Calculated properties

| Compound | Symmetry | Case | Method | Remark | Result |
|---|---|---|---|---|---|
| cubic LiMgPtSb(1 1 0) surface | F-43m | 9.1-Å-thick slab | r2SCAN | - | nearest-neighbor distance averaged over all atoms 2.688 Å; film thickness (nucleus to nucleus) 9.640 Å; shortest interatomic distance d_min 2.613 Å |
| trigonal AsTe₂(0001) surface | P-3m1 | 10.9-Å-thick slab | PBEsol | - | nearest-neighbor distance averaged over all atoms 2.889 Å; film thickness (nucleus to nucleus) 8.781 Å; shortest interatomic distance d_min 2.877 Å |
| monoclinic Hf₂ZrSnS₈ | C2/m | freestanding sheet, number of layers: 2 | r2SCAN+D3(BJ) | - | nearest-neighbor distance averaged over all atoms 2.540 Å; out-of-plane distance between the outermost atoms 8.928 Å; average spacing between neighboring layers 5.926 Å |
| CsCl-type ScIr(1 1 0) surface | - | 13.5-Å-thick slab | r2SCAN | - | nearest-neighbor distance averaged over all atoms 2.737 Å; film thickness (nucleus to nucleus) 11.47 Å; shortest interatomic distance d_min 2.654 Å |
| monoclinic Fe₅O₈(1 1 0) surface | C2/m | 14.3-Å-thick slab | r2SCAN | - | nearest-neighbor distance averaged over all atoms 1.882 Å; film thickness (nucleus to nucleus) 13.38 Å; shortest interatomic distance d_min 1.748 Å |
| GaAlAsSb | Pmm2 | (100) surface, 10.5 Å film | HSE06 | - | nearest-neighbor distance averaged over all atoms 2.522 Å; film thickness (nucleus to nucleus) 9.106 Å; shortest interatomic distance d_min 2.419 Å |
| monoclinic Sr₅Sn₂(0 0 1) surface | C2/c | 8.4-Å-thick slab | r2SCAN | - | nearest-neighbor distance averaged over all atoms 3.324 Å; film thickness (nucleus to nucleus) 7.058 Å; shortest interatomic distance d_min 3.236 Å |
| tetragonal MoCu(1 1 0) surface | P4/mmm | 3.6-Å-thick slab | r2SCAN | - | nearest-neighbor distance averaged over all atoms 2.435 Å; film thickness (nucleus to nucleus) 1.633 Å; shortest interatomic distance d_min 2.427 Å |
| La5FeAg2 | - | (010) film, about 12 Å thick (on the ordered crystal's own axes), with Ce for the outermost La | PBEsol | - | nearest-neighbor distance averaged over all atoms 2.735 Å; out-of-plane distance between the outermost atoms 10.25 Å |
| tetragonal Ag₄CuIn(1 1 0) surface | P4/mmm | 6.3-Å-thick slab | r2SCAN | - | nearest-neighbor distance averaged over all atoms 2.725 Å; film thickness (nucleus to nucleus) 4.966 Å; shortest interatomic distance d_min 2.565 Å |
| tetragonal CeOBiS₂(1 0 0) surface | P4/nmm | 8.0-Å-thick slab | PBEsol | - | nearest-neighbor distance averaged over all atoms 2.456 Å; film thickness (nucleus to nucleus) 6.287 Å; shortest interatomic distance d_min 2.178 Å |
| ilmenite-type ZnGeO₃(10-11) surface | - | 4.1-Å-thick slab | HSE06 | - | nearest-neighbor distance averaged over all atoms 1.876 Å; film thickness (nucleus to nucleus) 2.657 Å; shortest interatomic distance d_min 1.840 Å |
| orthorhombic Pb₄CdS₅(0 1 0) surface | Immm | 11.7-Å-thick slab | HSE06 | - | nearest-neighbor distance averaged over all atoms 2.702 Å; film thickness (nucleus to nucleus) 9.347 Å; shortest interatomic distance d_min 2.671 Å |
| rhombohedral PtPd₃Cu₃(0001) surface | R-3 | 8.7-Å-thick slab | r2SCAN | - | nearest-neighbor distance averaged over all atoms 2.604 Å; film thickness (nucleus to nucleus) 6.642 Å; shortest interatomic distance d_min 2.584 Å |
| tetragonal MgHf₂Ir₃(1 1 0) surface | P4/mmm | 6.7-Å-thick slab | r2SCAN | - | nearest-neighbor distance averaged over all atoms 2.703 Å; film thickness (nucleus to nucleus) 4.680 Å; shortest interatomic distance d_min 2.616 Å |
| orthorhombic W₂MoVO₈(0 1 0) surface | Cmmm | 3.4-Å-thick slab | r2SCAN | - | nearest-neighbor distance averaged over all atoms 1.941 Å; film thickness (nucleus to nucleus) 2.549 Å; shortest interatomic distance d_min 1.910 Å |
| BaCuO2 | P3121 | (10-10) surface, 16.3 Å film | r2SCAN | - | nearest-neighbor distance averaged over all atoms 2.032 Å; film thickness (nucleus to nucleus) 15.87 Å; shortest interatomic distance d_min 1.778 Å |
| tetragonal Ti₂TaMo₃(1 1 0) surface | P4mm | 4.4-Å-thick slab | r2SCAN | - | nearest-neighbor distance averaged over all atoms 2.530 Å; film thickness (nucleus to nucleus) 2.166 Å; shortest interatomic distance d_min 2.449 Å |
| Al2AsSb | Pmc21 | (010) surface, 7.2 Å film | HSE06 | - | nearest-neighbor distance averaged over all atoms 2.514 Å; film thickness (nucleus to nucleus) 5.331 Å; shortest interatomic distance d_min 2.471 Å |
| Pt5Al | C2/m | (100) surface, 11.5 Å film | r2SCAN | - | nearest-neighbor distance averaged over all atoms 2.641 Å; film thickness (nucleus to nucleus) 9.289 Å; shortest interatomic distance d_min 2.590 Å |
| SrTlO2Br | P21/m | (010) surface, 4.4 Å film | HSE06 | - | nearest-neighbor distance averaged over all atoms 2.267 Å; film thickness (nucleus to nucleus) 3.097 Å; shortest interatomic distance d_min 1.965 Å |
| Sc2RuIn | P4/mmm | (110) surface, 4.6 Å film | r2SCAN | - | nearest-neighbor distance averaged over all atoms 2.746 Å; film thickness (nucleus to nucleus) 2.336 Å; shortest interatomic distance d_min 2.620 Å |
| orthorhombic SrAu₂SnS₄(1 0 0) surface | I222 | 6.5-Å-thick slab | r2SCAN | - | nearest-neighbor distance averaged over all atoms 2.400 Å; film thickness (nucleus to nucleus) 6.626 Å; shortest interatomic distance d_min 2.286 Å |
| GaAl4As2Sb3 | Cm | (010) surface, 8.4 Å film | HSE06 | - | nearest-neighbor distance averaged over all atoms 2.525 Å; film thickness (nucleus to nucleus) 7.144 Å; shortest interatomic distance d_min 2.429 Å |
| orthorhombic BaNi₂Si(1 0 0) surface | Pmmn | 8.0-Å-thick slab | r2SCAN | - | nearest-neighbor distance averaged over all atoms 2.481 Å; film thickness (nucleus to nucleus) 7.100 Å; shortest interatomic distance d_min 2.264 Å |
| tetragonal MgTe(1 0 0) surface | P4₂/mnm | 15.5-Å-thick slab | HSE06 | - | nearest-neighbor distance averaged over all atoms 2.733 Å; film thickness (nucleus to nucleus) 11.99 Å; shortest interatomic distance d_min 2.670 Å |
| cubic VMnAl₂(1 1 0) surface | F-43m | 12.4-Å-thick slab | r2SCAN | doubtful | nearest-neighbor distance averaged over all atoms 2.533 Å; film thickness (nucleus to nucleus) 11.24 Å; shortest interatomic distance d_min 2.512 Å |
| CrPt | P4/mmm | (101) surface, 8.7 Å film | PBEsol | not the ground state; doubtful: the cells may be in different spin or electronic states, so their differences needn't come from the stated change | nearest-neighbor distance averaged over all atoms 2.561 Å; shortest interatomic distance d_min 2.531 Å |
| FeCo5Pd2 | P3m1 | (11-20) surface, 3.8 Å film | PBEsol | - | nearest-neighbor distance averaged over all atoms 2.375 Å; film thickness (nucleus to nucleus) 2.822 Å; shortest interatomic distance d_min 2.193 Å |
| Pb2AuI7 | P-1 | (100) surface, 17.3 Å film | r2SCAN | - | nearest-neighbor distance averaged over all atoms 2.876 Å; film thickness (nucleus to nucleus) 16.44 Å; shortest interatomic distance d_min 2.649 Å |
| monoclinic Sc₃Te₂Se₂(1 1 0) surface | C2/m | 7.4-Å-thick slab | r2SCAN | - | nearest-neighbor distance averaged over all atoms 2.675 Å; film thickness (nucleus to nucleus) 6.483 Å; shortest interatomic distance d_min 2.602 Å |
| GeTe2 | I-42d | (110) surface, 10.3 Å film | PBEsol | - | nearest-neighbor distance averaged over all atoms 2.624 Å; film thickness (nucleus to nucleus) 8.198 Å; shortest interatomic distance d_min 2.600 Å |